DFT results

YAuO (space group P4/nmm, No. 129) by HSE06 hybrid DFT => calculated E_g 0.00 eV
C22H32CdN12O10 (space group P-1) by r2SCAN+rVV10 => calculated E_g 3.01 eV
HfTi₃C₄ (space group Pm3̄m, No. 221) by HSE06 hybrid DFT => calculated E_g 0.00 eV
K2PbMnBr6 (space group R-3) by r2SCAN+U+rVV10 => calculated E_g 3.42 eV
KTlCaCl4 (space group I4mm) by HSE06 hybrid DFT => calculated E_g 5.43 eV
Cs₂CoTiS₄ (space group Fddd, No. 70) by HSE06 hybrid DFT => calculated E_g 3.23 eV
Rb₂CuAuS₂ (space group C2/m, No. 12) by HSE06 hybrid DFT => calculated E_g 2.31 eV
C₅H₇BrO₂ (space group P2₁2₁2₁, No. 19) by HSE06 hybrid DFT => calculated E_g 5.28 eV